## Y5SbSe4 in Immm
r²SCAN+rVV10 results
ħω_p (intraband, unscreened): 5.18 eV
smallest eigenvalue of the unscreened plasma frequency tensor: 4.48 eV
energy of the lowest plasmon mode: 16.78 eV
localised surface plasmon Q factor (−ε_1/ε_2) for 633 nm light: 0.66
solar absorptivity of the opaque material: 42 %
visible light transmittance of a 10 nm film: 76 %

## Pt2MgBa2 in Ibam
DFT (r2SCAN) results
ħω_p (intraband, unscreened): 2.60 eV
smallest eigenvalue of the unscreened plasma frequency tensor: 1.56 eV
energy of the lowest plasmon mode: 6.68 eV
solar absorptivity of the opaque material: 55 %
visible light transmittance of a 10 nm film: 39 %
width of the hyperbolic region: 0.00 eV